- rock salt barium oxide in #225, pressure: 2 GPa: LDA calculated lowest direct band-gap energy E_dir 1.589 eV [experimental value: BaO (NaCl type, Fm-3m) at ambient pressure: smallest direct gap 3.98 eV (single crystal, 2 K, direct gap at X point)]
- MgCdZnO3 in #156, pressure: 10 GPa: HSE06 calculated lowest direct band-gap energy E_dir 1.928 eV